First-principles data

Task: estimate the LAK result for cubic PtLiAgSb (F4̄3m) (remark: doubtful: it includes the strain energy of another functional's geometry).
Answer: enthalpy of formation -0.32 eV/atom